{"formula": "the second transition state in the aqueous cleavage of the Zr-O bond of Zr(OH)3-OZr(OH)3 (a cluster model of ZrO2) by HF with H3O⁺", "case": "3 further explicit waters, etchant at 1 mol/L, its parts already together, a path on which the metal first binds the new group; at this point: Zr-O breaks", "xc": "ωB97M-V/SMD//B3LYP-D4", "Zr-O Wiberg bond order (bond to the leaving group)": 0.05, "IAO net charge q(Zr) of the central atom [e]": 1.85, "IAO charge on the leaving O [e]": -0.81}
{"formula": "second transition state in the aqueous cleavage of the Zr-O bond of Zr(OH)3-OZr(OH)3 (a cluster model of ZrO2) by H2O2 (keeping its O-O bond)", "case": "3 further explicit waters, etchant at 1 mol/L, a path on which the metal first binds the new group; at this point: H transfer", "xc": "ωB97M-V/SMD//B3LYP-D4", "Zr-O Wiberg bond order (bond to the leaving group)": 1.01, "IAO net charge q(Zr) of the central atom [e]": 1.76, "IAO charge on the leaving O [e]": -0.84}
{"formula": "the intermediate in the aqueous cleavage of the Zr-O bond of Zr(OH)3-OZr(OH)3 (a cluster model of ZrO2) by F⁻", "case": "3 further explicit waters, etchant at 1 mol/L, a path on which the metal first binds the new group; at this point: with the bond whole and a new group other than water on the metal", "xc": "ωB97M-V/SMD//B3LYP-D4", "Zr-O Wiberg bond order (bond to the leaving group)": 0.45, "IAO net charge q(Zr) of the central atom [e]": 1.74, "IAO charge on the leaving O [e]": -0.83, "Wiberg bond index of the newly formed Zr–F bond": 0.53}
{"formula": "fourth transition state in the aqueous cleavage of the Zr-O bond of Zr(OH)3-OZr(OH)3 (a cluster model of ZrO2) by HF2⁻", "case": "3 further explicit waters, etchant at 1 mol/L, a path on which the metal first binds the new group; at this point: 2 H transfers", "xc": "ωB97M-V/SMD//B3LYP-D4", "Zr-O Wiberg bond order (bond to the leaving group)": 0.27, "IAO net charge q(Zr) of the central atom [e]": 1.78, "IAO charge on the leaving O [e]": -0.77}
{"formula": "third intermediate in the aqueous cleavage of the Zr-O bond of Zr(OH)3-OZr(OH)3 (a cluster model of ZrO2) by H3PO4", "case": "3 further explicit waters, etchant at 1 mol/L, a path on which the metal first binds the new group; at this point: with the bond whole and a new group other than water on the metal", "xc": "ωB97M-V/SMD//B3LYP-D4", "Zr-O Wiberg bond order (bond to the leaving group)": 0.51, "IAO net charge q(Zr) of the central atom [e]": 1.74, "IAO charge on the leaving O [e]": -0.79}
{"formula": "first intermediate in the aqueous cleavage of the Zr-O bond of Zr(OH)3-OZr(OH)3 (a cluster model of ZrO2) by H2O2 (keeping its O-O bond)", "case": "3 further explicit waters, etchant at 1 mol/L, a path on which the metal first binds the new group; at this point: with the bond whole and a new group other than water on the metal", "xc": "ωB97M-V/SMD//B3LYP-D4", "Zr-O Wiberg bond order (bond to the leaving group)": 1.05, "IAO net charge q(Zr) of the central atom [e]": 1.77, "IAO charge on the leaving O [e]": -0.83}
{"formula": "the first transition state in the aqueous cleavage of the Zr-O bond of Zr(OH)3-OZr(OH)3 (a cluster model of ZrO2) by HF with H3O⁺", "case": "3 further explicit waters, etchant at 1 mol/L, its parts already together, a path on which the metal first binds the new group; at this point: Zr-F forms", "xc": "ωB97M-V/SMD//B3LYP-D4", "Zr-O Wiberg bond order (bond to the leaving group)": 0.52, "IAO net charge q(Zr) of the central atom [e]": 1.82, "IAO charge on the leaving O [e]": -0.81, "Wiberg bond index (WBI) for the incipient Zr–F bond": 0.06}
{"formula": "fifth transition state in the aqueous cleavage of the Zr-O bond of Zr(OH)3-OZr(OH)3 (a cluster model of ZrO2) by HO2⁻ (keeping its O-O bond)", "case": "3 further explicit waters, etchant at 1 mol/L, a path on which the metal first binds the new group; at this point: Zr-O breaks", "xc": "ωB97M-V/SMD//B3LYP-D4", "Zr-O Wiberg bond order (bond to the leaving group)": 0.06, "IAO net charge q(Zr) of the central atom [e]": 1.74, "IAO charge on the leaving O [e]": -0.87}
{"formula": "second transition state of Zr-O bond breaking during aqueous etching of ZrO2 with HBr (modeled by the Zr(OH)3-OZr(OH)3 cluster)", "case": "3 further explicit waters, etchant at 1 mol/L, its parts already together, a path on which the metal first binds the new group; at this point: Zr-O breaks", "xc": "ωB97M-V/SMD//B3LYP-D4", "Zr-O Wiberg bond order (bond to the leaving group)": 0.05, "IAO net charge q(Zr) of the central atom [e]": 1.67, "IAO charge on the leaving O [e]": -0.82}
{"formula": "first intermediate in the aqueous cleavage of the Zr-O bond of Zr(OH)3-OSi(OH)3 (a cluster model of a silicate of Zr) by H2O2 (keeping its O-O bond)", "case": "3 further explicit waters, etchant at 1 mol/L, a path on which the metal first binds the new group; at this point: with the bond whole and a new group other than water on the metal", "xc": "ωB97M-V/SMD//B3LYP-D4", "Zr-O Wiberg bond order (bond to the leaving group)": 0.70, "IAO net charge q(Zr) of the central atom [e]": 1.74, "IAO charge on the leaving O [e]": -0.98}
{"formula": "transition state in the aqueous cleavage of the Zr-O bond of Zr(OH)2F-OZr(OH)3 (a cluster model of ZrO2) by water", "case": "3 further explicit waters, in pure water, hydrolysis; at this point: Zr-O breaks", "xc": "ωB97M-V/SMD//B3LYP-D4", "Zr-O Wiberg bond order (bond to the leaving group)": 0.05, "IAO net charge q(Zr) of the central atom [e]": 1.86, "IAO charge on the leaving O [e]": -0.84}
{"formula": "reaction intermediate for cleavage of the Zr–O bond in ZrF3-OZr(OH)3 (ZrO2 cluster model) by HF in aqueous solution", "case": "3 further explicit waters, etchant at 1 mol/L, a path on which the metal first binds the new group; at this point: with the bond whole and a new group other than water on the metal", "xc": "ωB97M-V/SMD//B3LYP-D4", "Zr-O Wiberg bond order (bond to the leaving group)": 0.48, "IAO net charge q(Zr) of the central atom [e]": 1.89, "IAO charge on the leaving O [e]": -0.83}
{"formula": "third transition state in the aqueous cleavage of the Zr-O bond of Zr(OH)3-OZr(OH)3 (a cluster model of ZrO2) by HF2⁻ with NH4⁺", "case": "3 further explicit waters, etchant at 1 mol/L, its parts already together, a path on which the metal first binds the new group; at this point: Zr-F forms", "xc": "ωB97M-V/SMD//B3LYP-D4", "Zr-O Wiberg bond order (bond to the leaving group)": 0.50, "IAO net charge q(Zr) of the central atom [e]": 1.80, "IAO charge on the leaving O [e]": -0.82, "Wiberg bond index (WBI) for the incipient Zr–F bond": 0.07}